DFT results

1. Ru₂CoAl₂ (I4/mmm, No. 139): PBEsol electronic DOS in a window of about ±0.2 eV centered on the Fermi energy 0.828 states/eV per atom, spin polarisation near the Fermi level -25.52 %, largest local magnetic moment (spin contribution) 1.919 Bohr magnetons
2. Sr₂RhCoSi₂ (P4̄m2, No. 115), (001)-plane biaxial strain: +3.6%: r2SCAN electronic DOS in a window of about ±0.2 eV centered on the Fermi energy 0.636 states/eV per atom, average in-plane stress (σ_xx + σ_yy)/2 (tensile > 0) 4.686 GPa